[PET-MAD-S 1.6 (machine-learned potential)] IrRh3 (space group Pm-3m): volume per atom = 13.8 A^3/atom
[DFT (PBEsol)] Cd4Zn4S7Se (space group P3m1): calculated max. energy gap near EF = 1.172 eV, calculated E_LUMO − E_HOMO = 1.172 eV